Computed values

| Compound | Space group | System | Method | Remark | Result |
|---|---|---|---|---|---|
| Ta(NtBu)(NEt2)3 adsorbed on amorphous Al2O3 with 7.2 F per nm² | - | coverage 0.45 per nm², intact | ωB97M-V//r²SCAN+rVV10 | not checked against measurements; one small patch, and a learned potential made the glass; the surface is metastable, as it has a lower form; a bond of the surface opens | E_ads (negative for stable adsorption) -2.44 eV |
| amorphous InGaZnO4 | - | Zn atom (bonded to 4 O at 1.93 to 2.07 Å), defect-free, quenched sample 8 | r2SCAN | such values missed their lab check; a learned potential made the glass | C_Q(⁶⁷Zn) 18.6 MHz; asymmetry η_Q of the quadrupole coupling tensor 0.85 |
| bare C54-TiSi2(001) | - | surface Ti atom (bonded to 8 Si, and to N of the adsorbate; 0.2 Å above the adsorbate-free surface's top heavy atom; one of 2 alike) beside intact adsorbed SiH2(NEt2)2, coverage 0.64 per nm² | PBEsol ΔSCF on r²SCAN+rVV10 geometries | its lab check passed, but had no case like this; the thin slab distorts; the surface is metastable, as it has a lower form; partly dissociated, with a bond stretched by over 18% | Ti 2p3/2 relative binding energy (substrate line set to zero) 0.72 eV |
| InP | F-43m | Be_In at the (111) CTB, a rotation twin, charge -1 | HSE06 on r²SCAN geometries (VASP) | not checked against measurements; uncertain by about 0.005 eV from the potential step across the fault | dopant segregation energy at the site closest to the fault plane, taken from the side of the polar fault with the lower dopant energy, negative values meaning segregation is favored 0.033 eV; dopant segregation energy at the most favorable site near the fault, taken from the side of the polar fault with the lower dopant energy, negative values meaning segregation is favored 0.001 eV |
| one Rh adatom on a bare (010)-oriented NiSi surface (Pnma cell with its shortest axis along b) | - | including any reaction with the surface | RPBE | the same calculation in r2SCAN+rVV10 missed its lab check; it reacts with the surface, and a lower structure may well be missing; the thin slab distorts; the surface is metastable, as it has a lower form | adsorption energy relative to the isolated gas-phase atom (positive = exothermic) 6.02 eV |
| c-In2O3 | - | Sc_In, charge +1, spin 1/2, on the In site with 6 O at a mean 2.19 Å, about C1 symmetry, nucleus: In with 5 O at 2.08 to 2.19 Å, 2.52 Å from the atom with the most spin | r²SCAN on HSE06 geometries | - | NQCC of ¹¹⁵In -115 MHz; N↑ − N↓ in the atom's Voronoi cell -0.006 electrons |
| reaction Ir(CH2CHCHCH2)Cp(g) + 15/2 chd(g) → Ir(s) + 17/2 C6H6(g) + 4 H2(g) + 3 CH4(g) | - | chd: 1,3-cyclohexadiene | RPBE//rev-vdW-DF2 | this method missed its lab check, putting depositions too far uphill | ZPE-uncorrected reaction energy (electronic energies only) -7.19 eV; reaction free energy at 200 °C with each gas at 1 bar -12.05 eV; reaction free energy at 300 °C with each gas at 1 bar -12.87 eV; reaction free energy at 400 °C with each gas at 1 bar -13.69 eV |
| Si-I | - | Ge_Si-V_Si, charge +1, spin 1/2, about Cs symmetry, nucleus: Si with 4 Si at 2.35 to 2.36 Å, 3.84 Å from the atom with the most spin | HSE06 | sensitive to the k-mesh | N↑ − N↓ in the atom's Voronoi cell 0.037 electrons; N_s↑ − N_s↓ in the atom's PAW sphere 0.003 electrons; p-projected spin magnetization within the atom's PAW sphere 0.014 electrons; d-projected spin magnetization within the atom's PAW sphere 0.001 electrons |
| dissociative electron attachment to gas-phase MnBr(CO)3 yielding Br⁻ and Mn(CO)3 | - | - | PBE0-D3(BJ)//ωB97X-D3(BJ) | not checked against measurements; the double hybrid and the other functionals disagree | thermochemical threshold E_th(0 K) 0.10 eV |
| 4H-SiC | - | O_i, 4H polytype, charge +1, spin 1/2, about Cs symmetry, nucleus: C with 4 Si at 1.86 to 1.93 Å, 3.07 Å from the atom with the most spin, mean of 2 alike | r²SCAN on HSE06 geometries | - | N↑ − N↓ in the atom's Voronoi cell 0.016 electrons |
| the reaction SiHCl3* → SiHCl2* + Cl* on Co(0001) | - | - | harmonic transition-state theory on RPBE//rev-vdW-DF2 | it probably has a faster way to split; the saddle is mainly another motion than the bond's breaking; a reactant or product has no intact minimum; further bonds break past the saddle | log10 of the reaction probability per gas-surface collision at 300 °C -14.8 |
| antipolar orthorhombic (Pbca) HfO2 | - | clamped to the polar phase's (101) plane at -1% biaxial strain, in its own lowest orientation | PBEsol | not checked against measurements | minimum pseudocubic lattice parameter 4.968 Å; intermediate pseudocubic lattice parameter 5.036 Å; longest pseudocubic lattice parameter 5.211 Å |
| reaction RhCp(CO)2* → RhCp(CO)* + CO* on Rh(111) | - | - | harmonic transition-state theory on optB88-vdW//rev-vdW-DF2 | the same calculation in rev-vdW-DF2 missed its lab check on barriers; it probably has a faster way to split | log10(k_f/s⁻¹) at 200 °C 12.2; log10(k_f/s⁻¹) at 300 °C 12.3; log10(k_f/s⁻¹) at 400 °C 12.4; log10 of the site-normalized backward rate constant in s⁻¹ at unit coverages, 300 °C 8.3; log10 of the reaction probability per gas-surface collision at 300 °C 0.0 |
| [La(H2O)9]³⁺(aq) | - | tricapped trigonal prismatic, singlet | ωB97M-V/SMD//B3LYP-D4 with no outer waters | - | IAO charge on La 1.75 e; average IAO charge per water ligand 0.14 e; highest IAO charge on any H atom 0.426 e |
| gas-phase reaction SiCl3(CH2CH2CH3) + SiF(OH)(OSiH3)2 → SiCl2(CH2CH2CH3)(OSiF(OSiH3)2) + HCl | - | second reactant: a molecular model of a silanol beside a fluoride; surface modeled: silica | r²SCAN-D4//ωB97X-D3(BJ) | not checked against measurements | H(products) − H(reactants) at 298 K -38.7 kJ mol⁻¹ |
| CaRh2Ge2 | I4/mmm | - | RPBE | not checked against measurements | ħ²ω_p² (Drude, E ∥ a) 13.2 eV²; (ħω_p,c)² 24.5 eV² |
| reaction of [Sn(OH)6]²⁻ with H3PO4 in water to give [Sn(HPO4)(OH)4(H2O)]²⁻ and H2O | - | ligand, in any protonation state: phosphate | r²SCAN-D4/SMD//B3LYP-D4 with 12 explicit outer waters | not checked against measurements, and ωB97M-V/SMD's mean absolute error on binding constants is 1.8 log units | log K value for the reaction at 25 °C 8.6 |
| solid Rh2(C8H10F3N2)4 (C8H10F3N2 has SMILES CC(C)(C)c1cc(C(F)(F)F)[n-]n1) | - | molecular crystal, space group I41/a, 2 formula units per primitive cell, an ordered model of a disordered crystal | rev-vdW-DF2 | - | crystal density 1.726 g/cm3; lattice constant a 19.165 Å; lattice constant c 10.168 Å |
| cubic diamond (C) | - | F_C, charge -1, spin 1, about C3v symmetry, nucleus: C with 3 C at 1.46 to 1.48 Å, with the most spin, mean of 3 alike | HSE06 | - | isotropic HFCC for ¹³C 79.0 MHz; ¹³C anisotropic hyperfine parameter b (A∥ = a + 2b) 29.8 MHz; N↑ − N↓ in the atom's Voronoi cell 0.499 electrons; N_s↑ − N_s↓ in the atom's PAW sphere 0.032 electrons; p-projected spin magnetization within the atom's PAW sphere 0.323 electrons |
| reaction Ta(cyclo[CCHCHCHCH])* → Ta* + cyclo[CCHCHCHCH]* on N-terminated ε-TaN(10-11) | - | - | harmonic transition-state theory on optB88-vdW//rev-vdW-DF2 | the same calculation in rev-vdW-DF2 missed its lab check on barriers; a much lower path may exist | log10(k_f/s⁻¹) at 200 °C -11.6; log10(k_f/s⁻¹) at 300 °C -7.2; log10(k_f/s⁻¹) at 400 °C -4.1; log10 of the site-normalized backward rate constant in s⁻¹ at unit coverages, 300 °C 1.2 |
| Ca-Nb co-doped wurtzite GaN with 4.17% Ca and 2.08% Nb on the cation sites | - | stress-free, one quasi-random Ga45Ca2NbN48 cell, single domain | r2SCAN | not checked against measurements | e33 0.80 C m⁻²; e31 -0.40 C m⁻²; e15 -0.28 C m⁻²; e31,f -0.63 C m⁻² |
| the gas-phase reaction AlMe2(OiPr) + HF → AlMeF(OiPr) + CH4 | - | - | CCSD(T)//PBE0-D3(BJ) | - | molar enthalpy of reaction, Δ_rH_m, at 298 K -191.7 kJ mol⁻¹ |
| amorphous indium gallium oxide with an atomic In:Ga ratio of 1:2 | - | O atom (neighbours Ga at 1.93 Å (which has 6 O), Ga at 1.97 Å (5 O), Ga at 2.20 Å (4 O), In at 2.21 Å (6 O); 3.07 Å from the defect) at an O vacancy holding one H (charge 0; as H on metal; the missing O was bonded to 2 In and 1 Ga; nearest metals In at 1.8 Å, Ga at 1.9 Å, In at 2.4 Å, Ga at 3.2 Å and Ga at 3.3 Å) | HSE06 on r²SCAN geometries | a learned potential made the glass; it may ionize in a larger cell; this form is never the stable one in HSE06 | N_s↑ − N_s↓ in the atom's PAW sphere 0.005 electrons; p-projected spin density integrated over the atomic PAW sphere 0.043 electrons |
| amorphous indium gallium oxide with an atomic In:Ga ratio of 1:1 | - | In atom (bonded to 5 O; to 6 O without the defect; 2.52 Å from the defect) at an O vacancy (charge +2; the missing O was bonded to 2 In and 1 Ga; nearest metals Ga at 2.5 Å, In at 2.5 Å, In at 2.6 Å, Ga at 2.7 Å and In at 3.4 Å) | HSE06 on r²SCAN geometries | such values missed their lab check, which had only other elements; a learned potential made the glass | ¹¹⁵In quadrupolar coupling constant C_Q 249 MHz |